According to r2SCAN meta-GGA, polar orthorhombic (Pca21) Hf0.5Zr0.5O2 with uncompensated vacancies on 3.12% of the O sites ((001) film at -2% biaxial strain, one quasi-random Hf16Zr16O62 cell, single domain, axis 1 the long one and 3 along the polarization as counted from fluorite) (remark: not checked against measurements) has a d33,f along the film normal of -2.70 pm/V.

At the r2SCAN meta-GGA level, Nd-doped polar orthorhombic ZrO2 (Pca2₁) with Nd on 6.25% of cation sites and charge-compensating vacancies on 1.56% of O sites ((111)-oriented film, ε = +2% (biaxial), one Zr30Nd2O63 special quasirandom structure, monodomain, x1 along the long cell axis, x3 along P referenced to fluorite) (remark: not checked against measurements) shows a d33,f along the film normal of -0.52 pm/V.

According to r2SCAN+rVV10, Pca2₁ Hf0.5Zr0.5O2 with Al on 12.5% and Mo on 6.25% of the cation sites (zero external stress, one Hf13Zr13Al4Mo2O64 SQS supercell, one domain, index 1 for the long axis and 3 for the polar axis, pointing along P relative to fluorite) (remark: not checked against measurements) has a film piezoelectric modulus d33,f under substrate clamping, along c of -6.12 pm/V.

At the DFT (PBEsol) level, Ba-doped polar orthorhombic HfO2 (Pca2₁) with Ba on 6.25% of cation sites and charge-compensating vacancies on 3.12% of O sites ((111)-oriented film, ε = +2% (biaxial), one Hf30Ba2O62 special quasirandom structure, monodomain, x1 along the long cell axis, x3 along P referenced to fluorite) (remark: not checked against measurements; the polar phase is strongly distorted; functionals disagree widely) shows a d33,f along the film normal of 2.50 pm/V.

According to r2SCAN meta-GGA, polar orthorhombic HfO2 (No. 29) with 3.12% of the anions replaced by N and 1.56% of the O sites vacant to balance charge (0% biaxially strained single-domain (001) film, Hf32O61N2 cell, axes 1 and 3 along the long axis and the fluorite-referenced polarization, respectively) (remark: not checked against measurements) has a d33,f along the film normal of -2.35 pm/V.

At the r2SCAN+rVV10 level, wurtzite-structure ZnO with 25% of its cation sites occupied by Ca ((0001) film, +2% biaxial strain, one Zn36Ca12O48 SQS, single-domain) (remark: this method missed its lab check) shows a d33,f along the film normal of 15.40 pm/V.

At the r2SCAN+rVV10 level, Y-doped polar orthorhombic HfO2 (Pca2₁) with Y on 12.5% of cation sites and charge-compensating vacancies on 3.12% of O sites ((111)-oriented film, ε = -2% (biaxial), one Hf28Y4O62 special quasirandom structure, monodomain, x1 along the long cell axis, x3 along P referenced to fluorite) (remark: not checked against measurements) shows a d33,f along the film normal of -2.13 pm/V.

At the r2SCAN meta-GGA level, Sn-doped polar orthorhombic Hf0.5Zr0.5O2 (Pca2₁) with Sn on 6.25% of cation sites ((111)-oriented film, ε = +2% (biaxial), one Hf15Zr15Sn2O64 special quasirandom structure, monodomain, x1 along the long cell axis, x3 along P referenced to fluorite) (remark: not checked against measurements) shows a d33,f along the film normal of -2.67 pm/V.